Al(CH3)Cl2 adsorbed on the Cu(111) surface by r²SCAN+rVV10//rev-vdW-DF2 (remark: the same calculation in rev-vdW-DF2 missed its lab check) => adsorption energy (negative values indicate binding) -1.59 eV, formation energy w.r.t. Al(s) + CH4(g) + HCl(g) + H2(g) -3.14 eV
CO2 on the fluorinated (001) surface of monoclinic HfO2 carrying 7.6 bridging F atoms per nm², 0.95 intact molecules per nm² by r²SCAN+rVV10 (remark: not checked against measurements; one of several forms of this termination; the surface is metastable, as it has a lower form) => E_ads (negative for stable adsorption) -0.61 eV
GeH4/Si(100)-(2×1) with OH and H on opposite ends of each dimer and every OH on the same side of the row, 0.85 intact molecules per nm² by ωB97M-V//r²SCAN+rVV10 (remark: not checked against measurements) => E_ads (negative for stable adsorption) -0.30 eV
COS on hydroxylated monoclinic ZrO2(-111) with 4.5 bridging OH per nm², 0.75 intact molecules per nm² by HSE06-D3//r²SCAN+rVV10 (remark: not checked against measurements; a bond of the surface opens) => E_ads (negative for stable adsorption) -1.51 eV